DFT results

formula  symmetry  system  method  electron affinity [eV]
CaC₂-I  -  (110)-oriented surface, 16.2 Å film  HSE06@PBE  3.09
monoclinic SnPt₂S₂Se₄  #5  isolated sheet, 1 layer  r2SCAN+D3(BJ)  4.33